First-principles data

* monoclinic ordered Ta$_{0.25}$Nb$_{1.75}$N$_{3}$ in Pm: PET-OMAD-S (machine-learned potential) (remark: doubtful: the cells may differ in a second way, such as a distortion that only some of them made, so their differences needn't come from the stated change) energy of mixing from Ta2N3 and Nb2N3 in the Pnma structure -1.025 meV/atom